According to r2SCAN+rVV10, the reaction CoCp(CO)2 → Co(C5H5)(CO)* + CO (CoCp(CO)2 = dicarbonyl(cyclopentadienyl)cobalt) on methylated amorphous SiO2 (a model of SiOCH), with 2.8 Si-CH3 and 1.4 OH per nm² (1.45 nm² cell) (remark: one patch of a glass that a learned potential made; the slab may have a lower form) has a length of the new Co-O bond in the product of 2.00 Å.
At the r2SCAN+rVV10 level, the reaction CoCp(CO)2 → Co(C5H5)(CO)* + CO (CoCp(CO)2 = dicarbonyl(cyclopentadienyl)cobalt) on Cu2O(100) slab with 5.6 bridge-bonded OH per nm² (native Cu oxide model) (lateral cell area: 1.43 nm²) (remark: a structure isn't fully relaxed) shows a length of the new Co-O bond in the product of 2.01 Å.